Computed values

formula	system	method	remark	electric quadrupole coupling constant C_Q of the O-17 nucleus [MHz]
amorphous InGaZnO$_{4}$ (a-InGaZnO$_{4}$)	O atom (bonded to 2 In and 1 Ga; 2.67 Å from the defect) at interstitial H (charge -1; as a hydroxyl; nearest metals Zn at 2.6 Å, Zn at 2.7 Å, In at 2.7 Å, Ga at 3.1 Å and Ga at 3.3 Å)	LAK on r2SCAN geometries	such values missed their lab check; a learned potential made the glass; metals trap two of the electrons, and in HSE06 such forms are almost never as stable as charge +1; includes a lasting rearrangement of the glass	4.94